Computed values

crystal, case, theory, shortest bond from adsorbate C to surface Rh [Å], shortest bond from adsorbate O to surface Rh [Å], C-H bond length within the adsorbate [Å], C-O bond length within the adsorbate [Å], O-H bond length within the adsorbate [Å]
CH2OH(ads) on Rh(211) with an initial acetylacetonate coverage of 1.7 per nm², "1.78 nm² cell, acac: acetylacetonate", rev-vdW-DF2, 2.04, 2.26, 1.10, 1.44, 0.99